When Sn2GeSi5 (P-42m, No. 111) (uniaxial strain ε = +3% along [110]) is calculated with SCAN, the computed band gap Eg is 0.2 eV.
We ran HSE06 on MoNiGa (P-62m, No. 189) and found that its computed band gap Eg is 0.0 eV.
When Mg3Y6Al2In (Immm, No. 71) (sheared by +3% between the [010] and [001] axes) is calculated with HSE06, the computed band gap Eg is 0.0 eV.
When VAu5 (P2/m) (+1.5% biaxial strain in the (001) plane) is calculated with HSE06, the computed band gap Eg is 0.0 eV.
We ran PBEsol+DMFT on TiMo5 (P-1, No. 2) and found that its computed band gap Eg is 0.0 eV.
When rock-salt zirconium carbide (uniaxial strain ε = +2% along [111]) is calculated with SG4, the computed band gap Eg is 0.0 eV.
When YSH (P6_3/mmc, No. 194) is calculated with GLLB-SC, the computed band gap Eg is 3.8 eV.
When AgBiSTe (R3m, No. 160) (constrained to the NaBiSTe lattice) is calculated with HSE06, the computed band gap Eg is 1.1 eV.